First-principles data

- Hf2VCo5B2 (#127): DFT (r2SCAN) net magnetic moment μ 0.35 μB per atom
- EuWO2N (#123): DFT (r2SCAN) net magnetic moment μ 1.37 μB per atom
- LaMgNi8B2 (#191): DFT (r2SCAN) net magnetic moment μ 0.00 μB per atom
- beryllium sulfate (#7): hybrid DFT (HSE06) net magnetic moment μ 0.00 μB per atom
- thorium diarsenide (#129): DFT-PBE net magnetic moment μ 0.00 μB per atom
- Pt3Bi2Se2 (#199): DFT (r2SCAN) net magnetic moment μ 0.00 μB per atom
- CdAl2SiAs4 (I-42m): DFT-PBE net magnetic moment μ 0.00 μB per atom
- RbPrO2 (#63): DFT (r2SCAN) (remark: 4f moments left out) net magnetic moment μ 0.00 μB per atom
- lithium tetrafluoroaurate (#140): DFT (r2SCAN) net magnetic moment μ 0.00 μB per atom
- tin monoxide (#148): optB86b-vdW net magnetic moment μ 0.00 μB per atom
- CuMnOF2 (#2): r2SCAN+rVV10 net magnetic moment μ 0.80 μB per atom
- NbSBr (#160): optB86b-vdW net magnetic moment μ 0.00 μB per atom
- NbGaSb (#129): DFT (r2SCAN) net magnetic moment μ 0.00 μB per atom
- Sr7V2O10 (I4/mmm): r2SCAN+U net magnetic moment μ 0.00 μB per atom
- LiRh2Ge (#225): DFT (r2SCAN) net magnetic moment μ 0.00 μB per atom
- osmium dinitride (#58): DFT (r2SCAN) net magnetic moment μ 0.00 μB per atom
- BaInAlSe4 (I222): r2SCAN+rVV10 net magnetic moment μ 0.00 μB per atom
- MnTi6WO16 (#47): r2SCAN+U net magnetic moment μ 0.00 μB per atom
- CuFeO3 (#44): DFT (r2SCAN) net magnetic moment μ 0.00 μB per atom
- AuGaCl5 (#5): r2SCAN+D4 net magnetic moment μ 0.00 μB per atom
- CeNbCo7 (#166): DFT-PBE net magnetic moment μ 0.70 μB per atom
- CsFe2Te3 (#63): r2SCAN+rVV10 net magnetic moment μ 0.00 μB per atom
- Li9Mn2P4H (#87): r2SCAN+rVV10 net magnetic moment μ 0.00 μB per atom
- InAlTe3 (#9): HSEsol net magnetic moment μ 0.00 μB per atom